DFT results

GFN1-xTB (tight binding) run on Pb₃SnSe₃Te (No. 160) finished: volume = 25.9 Å³ per atom
HSEsol run on BaAlF₆ (No. 225) finished: volume = 20.6 Å³ per atom